CaNiMnO5 in P-1 was studied in PBEsol, on the structure from r²SCAN+U, of the electrons alone, at long wavelengths, where its PBEsol refractive index equals 2.846 and its PBEsol birefringence equals 1.035.
Ra(N3)2 (radium azide) in C2/m was studied in PBEsol, on the structure from r²SCAN, of the electrons alone, where its PBEsol refractive index equals 1.704 and its PBEsol birefringence equals 0.492.
Within PBEsol, on the structure from r²SCAN, of the electrons alone, KCdAu3(CN)6 in C2 is found to have a PBEsol refractive index of 1.840 and a PBEsol birefringence of 0.208.
Measurements on YVO4 (I41/amd) find a refractive index of 2.1 (tetragonal, single crystal, average index) and a size of the birefringence of 0.2225 (single crystal, at 633 nm, 298 K). Within PBEsol, on the structure from r²SCAN+U, of the electrons alone, YVO4 (yttrium orthovanadate) in I4_1/amd is found to have a PBEsol refractive index of 2.068 and a PBEsol birefringence of 0.209.
CsCuO in Cmcm was studied in PBEsol, on the structure from HSE06, of the electrons alone, where its PBEsol refractive index equals 1.963 and its PBEsol birefringence equals 0.465.
Within PBEsol, on the structure from HSE06, of the electrons alone, at long wavelengths, ordered Mg0.75Cd0.25S in Pmn2_1 is found to have a PBEsol refractive index of 2.136 and a PBEsol birefringence of 0.026.